compound  symmetry  case  functional  remark  result
MoPtS4  -  sheet  DFT (LDA)  -  density of states N(E) averaged over approximately E_F ± 0.2 eV 0.527 states/eV per atom
trigonal AlAsGaN  P3m1, no. 156  -0.75% uniaxial strain along [0001]  DFT (PBE)  -  density of states N(E) averaged over approximately E_F ± 0.2 eV 0.104 states/eV per atom; energy difference ΔE with respect to the unstrained lattice 0.521 meV per atom; longitudinal stress in uniaxial tension (+) or compression (−) -1.368 GPa
hexagonal Mn3Sn2V3  P-6m2, no. 187  +0.8% biaxial strain in the (0001) plane  SCAN  doubtful  density of states N(E) averaged over approximately E_F ± 0.2 eV 0.838 states/eV per atom; degree of spin polarisation around E_F 2.11 %; largest local spin magnetic moment μ_spin 1.870 μB
Nb2VN3  Cm  -  DFT (PBE)  -  density of states N(E) averaged over approximately E_F ± 0.2 eV 0.152 states/eV per atom